First-principles data

With r2SCAN meta-GGA, we obtain for Pt dopant on the interfacial Ni site of the NiAl(001)/GaAs(001) contact (impurity sheet density 1.56×10¹⁴ cm⁻²) (remark: an idealized interface; this method failed its lab check on Si and Ge) an n-type Schottky barrier height of 0.43 eV and a valence-band Schottky barrier of 0.53 eV.
Calculations on a film of Pt on InAs(110) with r²SCAN with HSE06 band edges (remark: this method failed a lab check: a barrier's change between two contacts on one III–V crystal; this method failed a lab check: a barrier's change between two nitrides or other such compounds on Si or Ge) yield an n-SBH of -0.34 eV and a p-SBH of 0.59 eV.
With r²SCAN with hybrid band edges, after melting in r²SCAN, we obtain for the SiO₂–InGaAs₂ interface (remark: this method failed its lab check) an Ec(SiO₂) - Ec(InGaAs₂) of 4.566 eV and an Ev(InGaAs₂) - Ev(SiO₂) of 4.743 eV.
Calculations on the hexagonal Nb₂GaC(10-10)/cubic CdTe(110) contact with r²SCAN+rVV10 with HSE06 band edges (remark: this method failed a lab check: a barrier's change between two metals on one substrate) yield an n-SBH of 0.03 eV and a p-SBH of 1.26 eV.
Calculations on a film of C₄₉-TiSi₂ on GaP(001) with r²SCAN with HSE06 band edges (remark: this method failed a lab check: a barrier's change between two contacts on one III–V crystal; this method failed a lab check: a barrier's change between two nitrides or other such compounds on Si or Ge) yield an n-SBH of 1.27 eV and a p-SBH of 0.97 eV.
Calculations on a film of CoSn₂ on GaN(10-10) with r²SCAN with HSE06 band edges (remark: this method failed its lab check) yield an n-SBH of 1.13 eV and a p-SBH of 2.03 eV.
With r²SCAN+rVV10 with HSE06 band edges, we obtain for GeS monolayer/W(110) (remark: the sheet didn't stay whole; this method failed a lab check: a barrier's change between two contacts, against spectra) an n-SBH of 1.018 eV and a p-SBH of 1.382 eV.
With r²SCAN with HSE06 band edges, we obtain for a film of ScRh on diamond(110) (remark: this method failed its lab check) an n-SBH of 4.16 eV and a p-SBH of 1.13 eV.
With r²SCAN with HSE06 band edges, we obtain for a film of RhSn₂ on InAs(110) (remark: this method failed its lab check) an n-SBH of -0.48 eV and a p-SBH of 0.73 eV.
With r²SCAN+rVV10 with HSE06 band edges, we obtain for the Be(0001)/A-type sesquioxide-type La₂O₃(0001) interface an n-SBH of 2.37 eV.
With r²SCAN+rVV10 with HSE06 band edges, we obtain for P63/mmc WB2(0001) on P-3m1 CaZn2As2(0001) (remark: this method failed a lab check: a barrier's change between two metals on one substrate) an n-SBH of 0.64 eV and a p-SBH of 0.57 eV.
With r²SCAN+rVV10 with HSE06 band edges, we obtain for the Be(0001)/ZrO₂(110) (polar orthorhombic hafnia type) interface an n-SBH of 1.78 eV.
Calculations on the Ni(111)/lithiophosphate-type Li₃PO₄(010) interface with r²SCAN+rVV10 with HSE06 band edges yield an n-SBH of 4.48 eV.
With r²SCAN with HSE06 band edges, we obtain for TiN on InAs(001) (remark: this method failed a lab check: a barrier's change between two contacts on one III–V crystal; this method failed a lab check: a barrier's change between two nitrides or other such compounds on Si or Ge) an n-SBH of -0.48 eV and a p-SBH of 0.73 eV.
With r²SCAN+rVV10 with HSE06 band edges, we obtain for the D8m W₅Si₃(110)/cubic SrCl₂(110) contact (remark: this method failed a lab check: a barrier's change between two metals on one substrate) an n-SBH of 2.17 eV and a p-SBH of 4.48 eV.
With r²SCAN+rVV10 with HSE06 band edges, we obtain for WS₂ monolayer/Bi(01-12) (remark: this method failed a lab check: a barrier's change between two contacts, against spectra) an n-SBH of 0.533 eV and a p-SBH of 1.533 eV.